Task: estimate the r2SCAN result for Hg7Se5Te2 [R3m].
Answer: lowest optical phonon at the zone centre (negative if imaginary) 12.40 cm⁻¹

Task: estimate the PBEsol result for In2LiPtTi2 [P-6m2].
Answer: lowest optical phonon at the zone centre (negative if imaginary) -25.39 cm⁻¹

Task: estimate the PBEsol result for KHCl2 [R-3m].
Answer: lowest optical phonon at the zone centre (negative if imaginary) 84.45 cm⁻¹, mean electronic relative permittivity 2.152, long-wavelength refractive index (mean over directions) 1.467 and birefringence (extraordinary less ordinary index) 0.190

Task: estimate the PET-OMat-S (machine-learned potential) result for AgCu3In2 [P3m1].
Answer: lowest optical phonon at the zone centre (negative if imaginary) 41.65 cm⁻¹